DFT results

formula & symmetry & case & theory & net magnetic moment μ [Bohr magnetons per atom] \\
\hline
NiPt$_{2}$ & No. 139 & (001)-oriented surface, 16.5-Å-thick slab & DFT (r2SCAN) & 0.6 \\